First-principles data

* Fe₂S₃N [C2/m, No. 12], C2/m atomic arrangement with 0% mixed pairs: GGA-PBEsol net magnetization 0.17 μB/atom
* CrCo₃ [I4/mmm, No. 139], -1% (001) biaxial strain: GGA-PBEsol (remark: doubtful) net magnetization 0.38 μB/atom
* manganese aluminum boride MAB phase, uniaxially strained by +2% along [001], zero transverse strain: HSE06 hybrid DFT net magnetization 0.20 μB/atom
* Mn5Fe2Ni3 [P4/mmm]: OFR2 net magnetization 2.00 μB/atom
* Mn₅W₄ [P-3m1, No. 164]: r2SCAN meta-GGA net magnetization 0.81 μB/atom
* MnRuZnGa [F-43m, No. 216], ↑↑↓↓ spin order: GGA-PBEsol net magnetization 0.00 μB/atom
* BaMn₂Ge₂ [I4/mmm, No. 139], +2% (001) biaxial strain: GGA-PBEsol net magnetization 0.84 μB/atom
* Ga₄Fe₄N [I4/mmm, No. 139]: MVS net magnetization 0.74 μB/atom
* Fe₃In₂ [R-3m, No. 166]: r2SCAN meta-GGA net magnetization 1.40 μB/atom
* MnCoTiSi₂ [I-4m2, No. 119]: GGA-PBEsol net magnetization 0.51 μB/atom
* PrMnTiSn2 [I-4m2]: r2SCAN meta-GGA (remark: doubtful) net magnetization 0.92 μB/atom
* BaSc2FeO6 [R-3]: HSEsol net magnetization 0.20 μB/atom